At the B3LYP-D4/C-PCM level, the first intermediate in the aqueous cleavage of the Si-N bond of SiF3-NHSi(CH3)3 (a cluster model of SiCN) by F⁻ (3 further explicit waters, etchant at 1 mol/L, associative path; at this point: adduct) shows an internuclear distance of the scissile Si–N bond to the leaving group of 1.724 angstrom.
According to B3LYP-D4/C-PCM, the third intermediate in the aqueous cleavage of the Si-N bond of Si(NH2)(OH)2-N(SiH3)2 (a cluster model of silicon nitride) by OH⁻ with N(CH3)4⁺ (3 further explicit waters, etchant at 1 mol/L, its parts already together, associative path; at this point: adduct) has an internuclear distance of the scissile Si–N bond to the leaving group of 1.851 angstrom.
According to B3LYP-D4/C-PCM, the first intermediate in the aqueous cleavage of the Si-N bond of Si(NHSiH3)(NH2)2-NH2 (a cluster model of silicon nitride) by HF with HCl (3 further explicit waters, etchant at 1 mol/L, its parts already together, associative path; at this point: adduct) has an internuclear distance of the scissile Si–N bond to the leaving group of 1.940 angstrom, a new-bond length d(Si–O) of 1.887 angstrom and an angle θ between the newly formed bond and the bond to the leaving group (LG) of 173 degrees.
According to B3LYP-D4/C-PCM, the third transition state in the aqueous cleavage of the Si-N bond of Si(OSiH3)(NH2)2-NHSiH3 (a cluster model of silicon oxynitride) by HF2⁻ with NH4⁺ (3 further explicit waters, etchant at 1 mol/L, its parts already together, associative path; at this point: Si-F forms) has an internuclear distance of the scissile Si–N bond to the leaving group of 1.712 angstrom, an absolute value of the imaginary frequency of 64 cm^-1, an internuclear distance of the nascent Si–F bond of 2.792 angstrom and a ∠(forming bond, bond to LG) of 177 degrees.
According to B3LYP-D4/C-PCM, the first intermediate formed when aqueous H3PO4 cleaves the Si-N bond of the silicon nitride model cluster Si(NH2)2(OH)-NHSiH3 (2 further explicit waters, etchant at 1 mol/L, associative path; at this point: adduct) has an internuclear distance of the scissile Si–N bond to the leaving group of 1.718 angstrom.
According to B3LYP-D4/C-PCM, the fourth transition state in the aqueous cleavage of the Si-N bond of Si(NH2)2(OH)-NHSiH3 (a cluster model of silicon nitride) by water (1 further explicit water, in pure water, associative path; at this point: Si-N breaks) has an internuclear distance of the scissile Si–N bond to the leaving group of 2.428 angstrom and an absolute value of the imaginary frequency of 153 cm^-1.